When a sheet of MgI2 is calculated with TPSS, the ionization potential is 6.55 eV.